DFT results

According to r²SCAN+rVV10, RbLiCl2 in No. 63 (remark: without LO-TO splitting) has a maximum zone-center phonon frequency (no LO-TO splitting) of 392 1/cm.
At the DFT (r2SCAN) level, Ac2Zr2O7 in Fd-3m (remark: without LO-TO splitting) shows a maximum zone-center phonon frequency (no LO-TO splitting) of 709 1/cm.
According to DFT (r2SCAN), SrSc2S4 in Pnma (remark: without LO-TO splitting) has a maximum zone-center phonon frequency (no LO-TO splitting) of 374 1/cm.
According to r²SCAN+rVV10, La2NI3 in No. 12 (remark: without LO-TO splitting) has a maximum zone-center phonon frequency (no LO-TO splitting) of 482 1/cm.
At the DFT (r2SCAN) level, BaSrCaWO6 in No. 2 (remark: without LO-TO splitting) shows a maximum zone-center phonon frequency (no LO-TO splitting) of 822 1/cm.
According to DFT (r2SCAN), GaTaF6 in No. 225 (remark: has imaginary modes; without LO-TO splitting) has a maximum zone-center phonon frequency (no LO-TO splitting) of 687 1/cm.
At the DFT (r2SCAN) level, PdO2 in No. 58 (remark: without LO-TO splitting) shows a maximum zone-center phonon frequency (no LO-TO splitting) of 677 1/cm.
According to DFT (r2SCAN), wurtz-stannite Li2CdSnS4 (remark: without LO-TO splitting) has a maximum zone-center phonon frequency (no LO-TO splitting) of 396 1/cm.